DFT results

formula, system, theory, remark, "core-level Mo 3d5/2 binding energy (from the Fermi level, calibrated to one measured line) [eV]", core-level Mo 3d5/2 binding-energy shift (relative to the substrate's own line) [eV]
bare Mo(110) surface, "surface Mo atom (bonded to 10 Mo, and to N of the adsorbate; 0.1 Å above the adsorbate-free surface's top heavy atom) beside intact adsorbed aniline, coverage 0.89 per nm²", PBEsol ΔSCF on r²SCAN+rVV10 geometries, "its lab check passed, but had no case like this", 227.84, -0.05